Calculated properties

hybrid DFT (HSE06) gives Ba2HFI2 in P-4m2 a calculated direct gap Eg,dir of 4.452 eV.

PBE0 predicts that InVO4 in Cmcm has a calculated direct gap Eg,dir of 5.426 eV.